First-principles data

| Compound | Case | Theory | Remark | net growth per cycle (GPC) of Pt at 300 °C [atoms/nm²] | net growth per cycle (GPC) of Si at 300 °C [atoms/nm²] | net growth per cycle (GPC) of Pt at 400 °C [atoms/nm²] | net growth per cycle (GPC) of Si at 400 °C [atoms/nm²] |
|---|---|---|---|---|---|---|---|
| thermal ALD of PtSi on Si-terminated PtSi(011) (axes b < a < c) from Pt(MeCp)(CH3)3, then Si2H6 | doses: 10 Pa for 2 s then 100 Pa for 10 s, with 5 s purges | a mean-field microkinetic model on rev-vdW-DF2 (worse than guessing on published processes) | this model missed its lab check; growth from the precursor alone may be false; the model has no sink for the precursor's carbon, so any that stays limits growth; saturation is unsure, as dense layers rebuild the surface; no growth of PtSi, with solid C favoured; that may be false, as this functional puts deposition too far uphill | 0.00 | 0.00 | 0.0065 | 0.0065 |